[r²SCAN molecular dynamics] a-Si2N2O (NH2: 1.7 nm⁻², OH: 3.4 nm⁻², NH: 3.4 nm⁻²), recoil ejection of NH from the surface, COM kick to NH along the outward normal, E_recoil = 10.66 eV, 2 N-Si bonds to slab, group's N at depth 1.94 Å from topmost atom, A_cell = 1.18 nm², T = 0 K, one run (remark: a learned potential made the glass): rise of the NH (at 73.3 fs) = 3.53 Å, rise of the NH (at 87.17 fs) = 4.01 Å